Q: What does LDA give for a (10-10)-oriented surface of AlCu2IrSc4 [No. 166] (film thickness 5.3 Å)?
A: The DOS near E_F (about ±0.2 eV) is 0.907 states/eV per atom.

Q: What does r2SCAN give for a (110)-oriented surface of Ru4MoHf5 [No. 123] (film thickness 4.5 Å)?
A: The DOS near E_F (about ±0.2 eV) is 0.684 states/eV per atom.

Task: estimate the HSE12s result for a (110)-oriented surface of Zn5Ag4Pd [No. 123] (film thickness 8.8 Å).
Answer: DOS near E_F (about ±0.2 eV) 0.290 states/eV per atom

Q: What does PBEsol give for a (110)-oriented surface of SnNbTi2 [No. 63] (film thickness 10.4 Å)?
A: The DOS near E_F (about ±0.2 eV) is 1.023 states/eV per atom.